Relaxed structures from a DFT study of Co at the Σ9 (221)[1-10] symmetric tilt grain boundary in fcc Rh

They can include metastable forms and reference structures, such as a clean host or a free molecule. Learned potentials proposed many of the starting structures, and made any amorphous part.

A bicrystal and its third vector (CoRh151, net moment 3.8 μB), relaxed in r2SCAN:
152
Lattice="5.3749 8.0623 -0.0082 -5.3749 8.0623 -0.0082 0 -0.0251 24.5698" pbc="T T T"
Rh 0.671 2.045 0.546
Rh -2.017 10.106 0.546
Rh 0.67 10.107 0.546
Rh 3.358 10.109 0.547
Rh -0.673 4.208 1.111
Rh 2.015 4.205 1.101
Rh -0.674 12.268 1.101
Rh 2.014 12.27 1.103
Rh -2.017 6.542 1.696
Rh 0.67 6.543 1.683
Rh 3.358 6.543 1.69
Rh 0.671 14.605 1.683
Rh -3.361 8.727 2.361
Rh -0.673 8.727 2.369
Rh 2.014 8.726 2.365
Rh 4.702 8.726 2.365
Rh 0.67 2.914 3.013
Rh -2.017 10.977 3.015
Rh 0.671 10.976 3.013
Rh 3.358 10.977 3.013
Rh -3.361 5.166 3.616
Rh -0.673 5.166 3.616
Rh 2.016 5.164 3.605
Rh -0.675 13.226 3.605
Rh 0.671 7.387 4.246
Rh -4.705 7.387 4.255
Rh -2.017 7.389 4.264
Rh 3.358 7.388 4.252
Rh -0.673 1.568 4.912
Rh -3.361 9.631 4.899
Rh -0.673 9.631 4.907
Rh 2.014 9.63 4.904
Rh -2.017 3.828 5.526
Rh 0.671 3.828 5.516
Rh -2.017 11.89 5.522
Rh 0.67 11.891 5.516
Rh 2.015 6.047 6.147
Rh -0.674 14.11 6.147
Rh -3.364 6.045 6.162
Rh -0.67 6.045 6.162
Rh -4.702 8.265 6.774
Rh -2.017 8.265 6.785
Rh 0.669 8.265 6.782
Rh 3.358 8.264 6.778
Rh -0.672 2.463 7.403
Rh -3.358 10.528 7.395
Rh -0.676 10.528 7.403
Rh 2.013 10.525 7.395
Rh 0.672 4.706 8.05
Rh 0.669 12.769 8.05
Rh -2.017 4.711 8.059
Rh -2.017 12.767 8.057
Rh -3.359 6.935 8.71
Rh -0.675 6.935 8.71
Rh 2.013 6.93 8.69
Rh -0.672 14.992 8.69
Rh 0.676 1.115 9.287
Rh -2.017 9.182 9.315
Rh 0.665 9.178 9.287
Rh 3.358 9.178 9.281
Rh -0.672 3.372 9.931
Rh 2.013 11.434 9.923
Rh 2.023 3.362 9.96
Rh -0.682 11.424 9.961
Rh -2.017 5.562 10.61
Rh 0.674 5.555 10.601
Rh 3.358 5.553 10.613
Rh 0.668 13.618 10.601
Rh -3.356 7.918 11.24
Rh -0.679 7.918 11.24
Rh 2.013 7.885 11.203
Rh 4.702 7.885 11.212
Rh 0.67 1.99 11.73
Co -2.017 10.025 11.728
Rh 0.672 10.052 11.73
Rh 3.358 10.05 11.734
Rh -3.36 5.978 12.829
Rh -0.673 5.978 12.829
Rh 2.015 5.982 12.825
Rh -0.672 14.044 12.825
Rh -2.016 11.858 13.312
Rh -2.016 3.824 13.404
Rh 0.669 3.825 13.392
Rh 0.673 11.888 13.392
Rh -3.347 9.523 13.893
Rh -0.686 9.523 13.901
Rh 2.012 9.531 13.949
Rh -0.67 1.468 13.958
Rh -4.704 7.356 14.649
Rh -2.016 7.353 14.649
Rh 0.671 7.356 14.641
Rh 3.358 7.356 14.653
Rh -3.361 5.105 15.299
Rh -0.672 5.105 15.299
Rh 2.019 5.101 15.282
Rh -0.677 13.164 15.282
Rh -2.016 10.908 15.84
Rh 0.674 2.847 15.872
Rh 0.668 10.91 15.872
Rh 3.358 10.912 15.88
Rh -3.359 8.695 16.504
Rh -0.674 8.695 16.512
Rh 2.013 8.694 16.519
Rh 4.704 8.694 16.519
Rh 0.674 6.449 17.174
Rh 3.358 6.449 17.183
Rh -2.016 6.453 17.183
Rh 0.668 14.512 17.174
Rh -0.671 4.186 17.795
Rh 2.017 4.184 17.781
Rh -0.675 12.246 17.781
Rh 2.013 12.248 17.786
Rh 0.673 1.97 18.419
Rh -2.016 10.034 18.412
Rh 0.669 10.032 18.419
Rh 3.358 10.032 18.422
Rh -3.361 7.816 19.057
Rh -0.672 7.816 19.057
Rh 2.015 7.815 19.055
Rh 4.702 7.815 19.063
Rh -2.016 5.549 19.669
Rh 0.673 5.55 19.663
Rh 3.358 5.551 19.671
Rh 0.669 13.612 19.663
Rh -0.672 3.31 20.332
Rh 2.015 3.311 20.321
Rh -0.673 11.373 20.321
Rh 2.014 11.372 20.324
Rh 0.672 1.088 20.964
Rh 3.358 9.149 20.966
Rh -2.016 9.151 20.96
Rh 0.67 9.15 20.964
Rh -3.36 6.898 21.559
Rh -0.673 6.898 21.559
Rh 2.014 6.898 21.556
Rh -0.672 14.961 21.556
Rh -2.016 4.649 22.21
Rh 0.672 4.649 22.202
Rh -2.016 12.711 22.203
Rh 0.671 12.712 22.202
Rh -0.673 2.467 22.898
Rh -3.36 10.53 22.88
Rh -0.673 10.53 22.888
Rh 2.014 10.529 22.89
Rh -4.703 8.19 23.456
Rh -2.016 8.191 23.461
Rh 0.67 8.19 23.464
Rh 3.359 8.189 23.469
Rh -3.36 6.03 24.032
Rh -0.673 6.03 24.032
Rh 2.013 6.029 24.024
Rh -0.671 14.092 24.024
